Simulation summary

| crystal | case | functional | remark | nearest-neighbor P-Ir distance (shortest) [Å] | P solute Bader net charge [e] | grain boundary expansion relative to the clean boundary, measured along the boundary normal [Å] |
|---|---|---|---|---|---|---|
| P at the Σ9 (114)[1-10] symmetric tilt grain boundary in fcc Ir | substituting for Ir, 0.8 solute atoms per nm² | r²SCAN | a lower structure may exist | 2.31 | 0.31 | -0.01 |